Simulation summary

According to r2SCAN+SOC, a (110) slab of In₅Y₄Ba (P4/mmm, No. 123) (5.3 Å film) (remark: doubtful: it includes the strain energy of another functional's geometry) has a surface energy γ of 0.80 J/m2.

At the PBEsol level, a (110) slab of ZnRhSb (F-43m, No. 216) (17.1 Å film) shows a surface energy γ of 1.08 J/m2.

At the optB88-vdW level, the (100) surface of Zr2Rh2In (P4/mbm) (7.5 Å film) (remark: doubtful: it includes the strain energy of another functional's geometry) shows a surface energy γ of 1.92 J/m2.

At the PBEsol level, a (001) slab of InCu₂ (Cmcm, No. 63) (10.7 Å film) shows a surface energy γ of 1.09 J/m2.

At the PET-OMat-S (machine-learned potential) level, the (100) surface of CaAuZn3 (I4mm) (8.1 Å film) shows a surface energy γ of 0.74 J/m2.

At the r2SCAN level, the (010) surface of VAu (P21/m) (4.1 Å film) shows a surface energy γ of 1.61 J/m2.

At the PET-OMAD-S (machine-learned potential) level, a (010) slab of Zn₆AgPt₅ (Cmmm, No. 65) (12.0 Å film) shows a surface energy γ of 1.59 J/m2.

According to PBEsol, a (001) slab of Mo₅WNb₆ (Immm, No. 71) (6.8 Å film) has a surface energy γ of 2.95 J/m2.